hexagonal CuSc6TeSe [P-62m, hexagonal]
functional: DFT-LDA
remark: doubtful: it includes the strain energy of another functional's geometry
energy relative to the P-6 order: 1.542 meV/atom

hexagonal Al3NiCoIrZr3 [P-62c, hexagonal]
functional: vdW-DF-C09
remark: doubtful: it includes the strain energy of another functional's geometry
energy relative to the P-6 order: 6.353 meV/atom